- NiPb2Zr6 in P-62m: DFT-r2SCAN DOS(EF) (with SOC) 0.88 per eV per atom
- RhTa4W3 in Pmmm: DFT-r2SCAN DOS(EF) (with SOC) 0.53 per eV per atom, E_coh with spin-orbit coupling 7.48 eV/atom
- Mg4Ir7Ge6 in Im-3m: DFT-r2SCAN DOS(EF) (with SOC) 0.39 per eV per atom
- HgSe4Y5 in I4/m: r2SCAN+rVV10 DOS(EF) (with SOC) 0.30 per eV per atom
- PTe2Zr2 in R-3m: r2SCAN+rVV10 DOS(EF) (with SOC) 0.35 per eV per atom
- EuFe4Sb12 in Im-3: DFT-r2SCAN DOS(EF) (with SOC) 0.37 per eV per atom
- TaPdPt2 in Pmmn: DFT-r2SCAN DOS(EF) (with SOC) 0.42 per eV per atom
- Ge2SbTe4 in C2/m: r2SCAN+rVV10 DOS(EF) (with SOC) 0.37 per eV per atom